Calculated properties

formula; symmetry; system; theory; remark; result
Ge5SiN8; I-4; -1% biaxial strain in the (001) plane; DFT-r2SCAN; -; "lattice constant a 6.698 angstrom; c-axis lattice parameter 6.781 angstrom; volumetric mass density 5.494 g cm⁻³; ⟨dNN⟩ 1.800 angstrom; shortest N–neighbor distance in the first coordination shell 1.750 angstrom; longest center-to-vertex distance in the N coordination polyhedron 1.854 angstrom"
Co9 Nb1 Ta2; P4/mmm, tetragonal; uniaxially strained by +1.5% along [110]; DFT-PBE; -; mean atomic volume 12.1 Å^3/atom
Hg2 Te3 Zn1; Imm2, orthorhombic; uniaxially strained by -2.25% along [100]; DFT-PBE; -; mean atomic volume 33.9 Å^3/atom
ZnHgS2; P3m1; -; optB88-vdW; -; calculated minimum vertical band gap 0.377 eV
Si2 Ti1 V1; Cmmm, orthorhombic; P = 8 GPa; LAK; -; DOS at the Fermi level 0.563 states/eV per atom
ordered Ga0.5Al0.5P; P3m1, trigonal; -; DFT-r2SCAN; -; "volumetric mass density 3.224 g cm⁻³; ⟨dNN⟩ 2.364 angstrom; lattice constant a 3.855 angstrom; c-axis lattice parameter 6.348 angstrom; average P-site bond length (4 nearest neighbors) 2.367 angstrom"
hexagonal YPdAl; P-62m, hexagonal; biaxially strained by -1% in the (11-20) plane; DFT-PBEsol; -; density of states N(E) averaged over approximately EF ± 0.2 eV 0.720 states/eV per atom
ordered CuIn0.25Ga0.75O2; P-3m1, trigonal; biaxially strained by +2% in the (10-10) plane; SevenNet-l3i5 (machine-learned potential); -; mean atomic volume 12.3 Å^3/atom
C1 N2 Nb6; P312, trigonal; -; vdW-DF-cx; doubtful: it includes the strain energy of another functional's geometry; E_f -1.03 eV/atom
L10 PtPd; -; biaxially strained by +0.75% in the (001) plane; EAM (force field); without LO-TO splitting; highest phonon wavenumber at q = 0 (without LO–TO splitting) 193 1/cm
ordered Sn0.5Ge0.5Te; Imma, orthorhombic; -; DFT-PBEsol; -; "volumetric mass density 6.515 g cm⁻³; ⟨dNN⟩ 3.015 angstrom; lattice constant a 8.628 angstrom; lattice constant b 12.21 angstrom; c-axis lattice parameter 8.642 angstrom"
Al1 N4 Y3; P3m1, trigonal; -; DFT-PBEsol; -; calculated minimum vertical band gap 2.066 eV